Simulation summary

Crystal	Symmetry	System	Method	Result
HfMoN2	P-6	+1% uniaxial strain along [0001]	GGA-PBE	a-axis lattice constant 5.262 Å; cell length c 5.918 Å; density ρ 10.62 g/cm^3; ⟨dNN⟩ 2.071 Å; d_min(Mo–first shell) 2.000 Å; maximum distance from Mo to its first-shell neighbors 2.191 Å
tetragonal Li₃SbO₄	#139	+0.8% equibiaxial strain in (001)	r²SCAN	average high-frequency dielectric constant 3.812; n∞ (orientational average) 1.952; birefringence Δn (ne − no) -0.039